Simulation summary

Task: estimate the transition-state theory on PBE0-D3(BJ)//ωB97M-V with Lindemann falloff result for the gas-phase reaction Ni(Me-amd)2 → NiH(Me-amd) + CH3NC(CH3)NCH2 (Me-amd: N,N'-dimethylacetamidinate) (remark: the same calculation in ωB97M-V missed its lab check on main-group rates; the saddle lies below the separated products; a ground state's spin is unsure; a bond opens before this saddle, over an unknown barrier; the products need a change of spin).
Answer: decadic logarithm of the maximum rate coefficient in s⁻¹ at 300 °C in 100 Pa of N2 -3.4

Task: estimate the a collision-limit estimate on CCSD(T)//PBE0-D3(BJ) with Lindemann falloff result for the gas-phase reaction CH3C(CH3)NH → CH3C(CH3)N + H (remark: not checked against measurements).
Answer: decadic logarithm of the maximum rate coefficient in s⁻¹ at 300 °C in 100 Pa of N2 -17.7

Q: What does a collision-limit estimate on ωB97M-V//PBE0-D3(BJ) with Lindemann falloff give for the gas-phase reaction cyclo[C(CH3)CH2CH2CH2CH2CH] → cyclo[C(CH3)CH2CH2CH2CHCH] + H (remark: not checked against measurements)?
A: The decadic logarithm of the maximum rate coefficient in s⁻¹ at 300 °C in 100 Pa of N2 is -14.6.

Q: What does a collision-limit estimate on CCSD(T)//PBE0-D3(BJ) with Lindemann falloff give for the gas-phase reaction Al(acac)I2 → Al(acac)I + I (acac: acetylacetonate) (remark: not checked against measurements)?
A: The decadic logarithm of the maximum rate coefficient in s⁻¹ at 300 °C in 100 Pa of N2 is -16.1.

Q: What does a collision-limit estimate on ωB97M-V//PBE0-D3(BJ) with Lindemann falloff give for the gas-phase reaction SiH3N(CH3)2 → SiH2N(CH3)2 + H (remark: not checked against measurements)?
A: The decadic logarithm of the maximum rate coefficient in s⁻¹ at 300 °C in 100 Pa of N2 is -17.4.

Task: estimate the a collision-limit estimate on r2SCAN-D4//PBE0-D3(BJ) with Lindemann falloff result for the gas-phase reaction CH3CH(CH3)CHC(CH3)CH3 → CH3C(CH3)CHC(CH3)CH3 + H (remark: not checked against measurements).
Answer: decadic logarithm of the maximum rate coefficient in s⁻¹ at 300 °C in 100 Pa of N2 -12.3

Q: What does a collision-limit estimate on r2SCAN-D4//PBE0-D3(BJ) with Lindemann falloff give for the gas-phase reaction Al(N(CH3)2)2Br → Al(N(CH3)2)Br + N(CH3)2 (remark: not checked against measurements)?
A: The decadic logarithm of the maximum rate coefficient in s⁻¹ at 300 °C in 100 Pa of N2 is -11.4.

Q: What does a collision-limit estimate on PBE0-D3(BJ) with Lindemann falloff give for the gas-phase reaction Zn(C2H5)(acac) → Zn(C2H5) + acac (acac: acetylacetonate) (remark: not checked against measurements)?
A: The decadic logarithm of the maximum rate coefficient in s⁻¹ at 300 °C in 100 Pa of N2 is -15.4.

Q: What does a collision-limit estimate on r2SCAN-D4//PBE0-D3(BJ) with Lindemann falloff give for the gas-phase reaction Co(CH2CHCH2)(CO)3 → Co(CH2CHCH2)(CO)2 + CO (remark: not checked against measurements)?
A: The decadic logarithm of the maximum rate coefficient in s⁻¹ at 300 °C in 100 Pa of N2 is 4.9.

Q: What does a collision-limit estimate on r2SCAN-D4//PBE0-D3(BJ) with Lindemann falloff give for the gas-phase reaction Al(CH3)2I → Al(CH3)I + CH3 (remark: not checked against measurements)?
A: The decadic logarithm of the maximum rate coefficient in s⁻¹ at 300 °C in 100 Pa of N2 is -10.4.

Q: What does a collision-limit estimate on PBE0-D3(BJ) with Lindemann falloff give for the gas-phase reaction CHF3 → CHF2 + F (remark: not checked against measurements)?
A: The decadic logarithm of the maximum rate coefficient in s⁻¹ at 300 °C in 100 Pa of N2 is -31.7.

Q: What does transition-state theory on CCSD(T)//PBE0-D3(BJ) with Lindemann falloff give for the gas-phase reaction Pt(acac)2 → Pt(acac)(CH3) + CH3C(O)CHCO (acac: acetylacetonate) (remark: the same calculation in ωB97M-V missed its lab check on main-group rates; the saddle lies below the separated products; a bond opens before this saddle, over an unknown barrier)?
A: The decadic logarithm of the maximum rate coefficient in s⁻¹ at 300 °C in 100 Pa of N2 is -5.7.

Task: estimate the a collision-limit estimate on CCSD(T)//PBE0-D3(BJ) with Lindemann falloff result for the gas-phase reaction RhH(CO)4 → RhH(CO)3 + CO (remark: not checked against measurements).
Answer: decadic logarithm of the maximum rate coefficient in s⁻¹ at 300 °C in 100 Pa of N2 6.2

Task: estimate the a collision-limit estimate on CCSD(T)//PBE0-D3(BJ) with Lindemann falloff result for the gas-phase reaction Al(CH3CH(CH2)CH3)2I → Al(CH3CH(CH2)CH3)(CH3CHCH2)I + CH3 (remark: not checked against measurements).
Answer: decadic logarithm of the maximum rate coefficient in s⁻¹ at 300 °C in 100 Pa of N2 -10.2

Task: estimate the a collision-limit estimate on ωB97M-V//PBE0-D3(BJ) with Lindemann falloff result for the gas-phase reaction Al(EtCp)Cl2 → AlCl2 + EtCp (remark: not checked against measurements).
Answer: decadic logarithm of the maximum rate coefficient in s⁻¹ at 300 °C in 100 Pa of N2 -11.5

Q: What does a collision-limit estimate on PBE0-D3(BJ) with Lindemann falloff give for the gas-phase reaction Al(MeCp)I2 → AlI2 + MeCp (remark: not checked against measurements)?
A: The decadic logarithm of the maximum rate coefficient in s⁻¹ at 300 °C in 100 Pa of N2 is -8.5.